GaY3N (space group Pm-3m), (210) face by r²SCAN → surface energy σ 1.5 J m-2
BiBa3N (space group P63/mmc), (10-11) face by r²SCAN (remark: may be polar) → surface energy σ 0.5 J m-2
TiPtPb (space group F-43m), (311) surface by r²SCAN (remark: may be polar) → surface energy σ 1.6 J m-2
dicalcium plumbide (space group Pnma), (101) face by r²SCAN → surface energy σ 0.7 J m-2
DyAlB4 (space group P6/mmm), (10-11) surface by r²SCAN → surface energy σ 2.0 J m-2
Fe4PbSr6O10Br4Cl2 (space group P-4m2), (001) face by r2SCAN+U → surface energy σ 0.0 J m-2
MgCa3S4 (space group P4/mmm), (001) face by r²SCAN → surface energy σ 0.5 J m-2
IrFe5B2 (space group Amm2), (106) face by r²SCAN → surface energy σ 2.7 J m-2